DFT results

crystal & space group & system & method & remark & work function [eV] \\
\hline
(001) Sn2CuSr surface & Cmcm & 9.0 Å film & DFT-r2SCAN & - & 3.96 \\
Mo2Se3Te & - & iodine dopant on a selenium site (I_{Se}) (site 2 of 3) in a sheet, 1 in 18 & DFT (LDA) & doubtful & 4.26 \\